Simulation summary

[rSCAN] NaCaAlH6 [F-43m]: electron effective mass = 0.55 electron masses
[PBEsol+DMFT] ZnZrRh [P4/nmm]: largest lasting moment of a d shell in the paramagnet = 0.035 μB, largest instantaneous moment of a d shell = 1.146 μB, mass enhancement of the quasiparticles = 1.035
[DFT-r2SCAN] In₂GaAlSb₄ [Pmm2]: volume = 32.1 Å³ per atom
[PET-OMat-S (machine-learned potential)] BaSrIrNiO6 [F-43m]: lowest optical phonon at the zone centre (negative if imaginary) = -102.9 cm⁻¹
[HSE12] Zn₈SeTe₇ [P4̄m2]: computed smallest direct gap = 2.430 eV
[r2SCANh] Sc2O3 [C2/m]: computed smallest direct gap = 5.455 eV; vs experimental value: Sc2O3 (Ia-3): band gap = 5.9 eV (single crystal)
[DFT-PBEsol] Ra2LaSbO6 [R-3]: static dielectric constant = 25.7
[DFT (LDA)] InPbTe [R-3m] (remark: doubtful: it includes the strain energy of another functional's geometry): formation energy = -0.02 eV per atom